Calculated properties

Within RPBE ΔSCF on r²SCAN+rVV10 geometries, a Br atom (bonded to Ti, and to Ru of the surface) of intact adsorbed TiBr4 on 0.25 ML O(hcp)/Ru(0001)-(2×2) (areal coverage of 0.99 per square nanometer) (remark: its lab check passed, but had no case like this; partly dissociated, with a bond stretched by over 18%; at best metastable, as a reacted form is lower; a bond of the surface opens) is found to have an E_B(Br 3d5/2) (E_F = 0, calibrated to one experimental line) of 68.80 eV.
Within r²SCAN ΔSCF on r²SCAN+rVV10 geometries, a Br atom (in AlBr2; bonded to Al; accepting an H bond from O; one of 2 alike) of the adsorbed product of the step O-H* + AlBr3 → O-AlBr2* + HBr on hydroxylated α-Al2O3(0001) surface with 15.3 bridging OH groups per nm² (areal coverage of 0.73 per square nanometer) (remark: its lab check passed, but had no case like this; the product may have lower forms) is found to have a Br 3d5/2 BE (vs. E_vac of the adsorbate-free surface, one-point calibration to experiment) of 72.55 eV.